First-principles data

[r²SCAN+D3(BJ)] ordered Mg0.2Cd0.4Zn0.4O (I-4m2), neutral O vacancy (V_O) (next to 4 Zn), 50-atom host supercell, chemical potentials taken from the elemental phases: defect formation energy = 4.1 eV
[hybrid DFT (HSE06)] KLuO2 (P63/mmc), neutral H interstitial, 32-atom cell, from the pure elements (remark: doubtful: it includes the strain energy of another functional's geometry): defect formation energy = 3.2 eV
[r²SCAN+rVV10] Ru2CoCu2Al5 (P4mm), neutral Co-on-Cu antisite (next to 8 Al, 5 Cu and 1 Ru), 40-atom cell, from the pure elements: defect formation energy = -0.2 eV
[r²SCAN+SOC] Y8PtSe3S4 (R-3m), neutral interstitial B (B_i), 32-atom host supercell, chemical potentials taken from the elemental phases (remark: doubtful: it includes the strain energy of another functional's geometry): defect formation energy = 2.6 eV
[rSCAN] Mg2La (P63/mmc), neutral antisite La on the Mg sublattice (La_Mg) (site 2 of 2), 36-atom supercell, La-rich conditions (remark: doubtful: it includes the strain energy of another functional's geometry): defect formation energy = 0.3 eV
[AM05] LiAgPb2Cl6 (R3), neutral Cl vacancy (V_Cl) (site 1 of 2), 40-atom host supercell, chemical potentials taken from the elemental phases (remark: doubtful: it includes the strain energy of another functional's geometry): defect formation energy = 3.2 eV
[rev-vdW-DF2] Sb3Se4 (R-3m), neutral Sb vacancy (V_Sb) (site 1 of 2), 49-atom supercell, Se-rich conditions (remark: doubtful: it includes the strain energy of another functional's geometry): defect formation energy = -1.3 eV
[mBEEF] K3TiNb2O9 (P-3m1), neutral antisite Ti on the Nb sublattice (Ti_Nb), 30-atom host supercell, chemical potentials taken from the elemental phases (remark: doubtful: it includes the strain energy of another functional's geometry): defect formation energy = 1.5 eV